Calculated properties

According to a mean-field microkinetic model on optB88-vdW//rev-vdW-DF2 (worse than guessing on published processes), thermal ALD of Ir on Ir(111) from Ir(hfac)(CO)2, then H2O (doses: 10 Pa for 2 s then 100 Pa for 10 s, with 5 s purges, hfac: hexafluoroacetylacetonate) (remark: this model missed its lab check; the model has no sink for the precursor's carbon, so any that stays limits growth; self-limited growth) has a net growth per cycle (GPC) of Ir at 300 °C of 3.0 atoms/nm² and a net growth per cycle (GPC) of Ir at 400 °C of 2.8 atoms/nm².